SnPb2Cd2S5 [Cm] / LC-ωPBE (remark: doubtful: it includes the strain energy of another functional's geometry) / alloy formation enthalpy from the C2/m parent compounds Pb3Cd2S5 and Sn3Cd2S5 -6.542 meV atom⁻¹